First-principles data

Compound  Symmetry  Case  Functional  Remark  Result
In8ZnAg3  Pm-3m  (111) slab, 3.8 Å film  TASK  doubtful  density of states within about 0.2 eV of the Fermi level 0.186 states/eV per atom
AuPd8  I4/mmm  (100) slab, 8.3 Å film  WC  -  density of states within about 0.2 eV of the Fermi level 2.124 states/eV per atom
MoRu2  C2/m  (110) surface, 5.2 Å film  GGA-PBEsol  -  density of states within about 0.2 eV of the Fermi level 1.284 states/eV per atom
SnMn  P6/mmm  (10-10) slab, 7.7 Å film  r²SCAN  -  density of states within about 0.2 eV of the Fermi level 0.661 states/eV per atom; spin polarisation near the Fermi level -31.49 %; largest spin moment on one atom 3.683 μB
epsilon-Ti2N  P42/mnm  (101) surface, 7.7 Å film  N12  -  density of states within about 0.2 eV of the Fermi level 1.168 states/eV per atom
Nb5Ta2  I4/mmm  (110) slab, 6.9 Å film  N12  -  density of states within about 0.2 eV of the Fermi level 1.356 states/eV per atom
SnCuCa  P-62m  (10-10) slab, 6.4 Å film  r²SCAN  -  density of states within about 0.2 eV of the Fermi level 0.605 states/eV per atom
CoMoTiHf  F-43m  (110) slab, 4.4 Å film  GGA-PBEsol  -  density of states within about 0.2 eV of the Fermi level 1.178 states/eV per atom
CuCo2Ru  I-4m2  (100) slab, 7.0 Å film  r²SCAN  -  density of states within about 0.2 eV of the Fermi level 0.534 states/eV per atom; spin polarisation near the Fermi level -30.56 %; largest spin moment on one atom 2.164 μB
HfAgCuIn  F-43m  (110) surface, 13.8 Å film  MS1  doubtful: the cells may differ in a second way, such as a distortion that only some of them made, so their differences needn't come from the stated change  density of states within about 0.2 eV of the Fermi level 0.416 states/eV per atom
CaPd2InGa  P4/nmm  (100) surface, 6.5 Å film  HSEsol  -  density of states within about 0.2 eV of the Fermi level 0.316 states/eV per atom
AgZrHf  P4/nmm  (100) slab, 7.7 Å film  HSE12  -  density of states within about 0.2 eV of the Fermi level 0.456 states/eV per atom